## gaseous Co(SiCl3)(CO), name: carbonyl(trichlorosilyl)cobalt
G0W0@ωB97X-D3(BJ)//ωB97X-D3(BJ) results
remark: not checked against measurements
vertical ionization energy from occupied level 1 (counted from the HOMO, degenerate levels as one): 9.2 eV
vertical ionization energy from occupied level 2 (counted from the HOMO, degenerate levels as one): 9.4 eV
vertical ionization energy from occupied level 3 (counted from the HOMO, degenerate levels as one): 9.5 eV
vertical ionization energy from occupied level 4 (counted from the HOMO, degenerate levels as one): 10.9 eV
vertical ionization energy from occupied level 5 (counted from the HOMO, degenerate levels as one): 11.2 eV
vertical ionization energy from occupied level 6 (counted from the HOMO, degenerate levels as one): 11.2 eV

## (101)-oriented alpha-cristobalite SiO₂ with 4.9 Q3 Si-OH surface sites per nm², band of the Si-O stretch of OH bonded to Si (mixed with the motion of the slab's own bonds; bend of OH bonded to Si; 7 modes per cell) at the reacting site before the step Hf-O-H* + HfCl4 → Hf-O-HfCl3* + HCl (earlier: HfCl4 binds at O-H and loses Cl as HCl, then H2O replaces the grafted group's Cl with OH, releasing HCl (three times)), A_cell = 1.6 nm²
r²SCAN+rVV10 results
remark: such values missed their lab check in r2SCAN+rVV10
position of the band's lowest-lying mode in the harmonic approximation: 891 cm⁻¹
highest harmonic frequency in the band: 981 cm⁻¹